amorphous SiO2 with 4.1 OH per nm², reaction C2H6ClSi* + H2 → C2H7ClSi + H* at a full inhibitor layer of dichlorodimethylsilane (bound by SiMe2Cl2 + H* → SiC2H6Cl* + HCl; 2.8 per nm²), 1.45 nm² cell | r2SCAN+rVV10 (remark: this method missed its lab check on layers' densities and losses; one patch of a glass that a learned potential made; the slab has a lower form) | activation energy from the adsorbed state 2.52 eV | ΔE‡ relative to the separated reactants 2.45 eV | ΔEr for forming the adsorbed products from the non-interacting reactants 0.96 eV | ΔE, separated reactants → separated products 1.37 eV | product desorption energy 0.42 eV
amorphous HfO₂ with 6.7×10¹⁴ OH/cm², tetraisopropoxohafnium adsorbed, 2.39 nm² supercell | transition-state theory on ωB97M-V//r2SCAN+rVV10 (remark: not checked against measurements; one patch of a glass that a learned potential made) | Arrhenius E_des for intact molecular desorption at 250 °C 3.54 eV | 150 °C rate constant for desorption as the intact molecule, as log10(k/s⁻¹) -18.7 | 250 °C rate constant for desorption as the intact molecule, as log10(k/s⁻¹) -10.6 | 350 °C rate constant for desorption as the intact molecule, as log10(k/s⁻¹) -5.2 | 450 °C rate constant for desorption as the intact molecule, as log10(k/s⁻¹) -1.2
clean TiN(100) surface, reaction [C6H5N]H* + Y(MeCp)3 → [C6H5N]Y(MeCp)2* + MeCpH (Y(MeCp)3 = tris(methylcyclopentadienyl)yttrium) at a full inhibitor layer of aniline (bound by aniline → C6H6N* + ½ H2; 4.5 per nm²), less one molecule per cell,, surface cell area 1.78 nm², p = 10 Pa | transition-state theory on rev-vdW-DF2//r2SCAN+rVV10 (remark: not checked against measurements; from a constrained structure, not a true saddle; the final products' energy is unknown; with estimated vibrations) | log10 of the site-normalised net rate (s⁻¹) at 150 °C, parallel reactions not considered -40.9 | log10 of the site-normalised net rate (s⁻¹) at 250 °C, parallel reactions not considered -33.6 | log10 of the site-normalised net rate (s⁻¹) at 350 °C, parallel reactions not considered -28.5
bare W(110) slab, reaction HfCl4 → HfCl3* + Cl* at a full inhibitor layer of benzoic acid (bound by PhCOOH → C7H5O2* + ½ H2; 2.0 per nm²), 1.48 nm² supercell | r2SCAN+rVV10 (remark: not checked against measurements; the inhibitors move aside, over an unknown barrier) | ΔEr for forming the adsorbed products from the non-interacting reactants -0.84 eV
Ru(0001), with a quarter layer of O in hcp hollows (2×2), tetrakis(dimethylamido)hafnium adsorbed on a full inhibitor layer of aniline (bound by aniline → C6H6N* + ½ H2; 4.0 per nm²), less one molecule per cell,, 1.76 nm² cell, gas at 10 Pa | transition-state theory on rev-vdW-DF2//r2SCAN+rVV10 (remark: not checked against measurements; with estimated vibrations) | log10 of the equilibrium fractional coverage of the molecular (non-dissociated) precursor state at 250 °C, ignoring its reactions -7.4
bare Cu(111) slab, reaction Ru(tmm)(CO)3 → Ru(tmm)(CO)2* + CO* (Ru(tmm)(CO)3 = tricarbonyl(trimethylenemethane)ruthenium) at a full inhibitor layer of imidazole (bound by imidazole → C3H3N2* + ½ H2; 6.1 per nm²), less one molecule per cell,, 1.48 nm² supercell | optB88-vdW//r2SCAN+rVV10 (remark: not checked against measurements; a surface atom is drawn up, over an unknown barrier) | ΔEr for forming the adsorbed products from the non-interacting reactants 0.89 eV